Calculated properties

- Al2Ga2S5Se [C2, No. 5], under biaxial strain of +0.75% in the (001) plane: SevenNet-l3i5 (machine-learned potential) average volume per atom 18.9 Å³/atom
- Tl3ClBr2 [P-3m1, No. 164]: SCAN average volume per atom 35.2 Å³/atom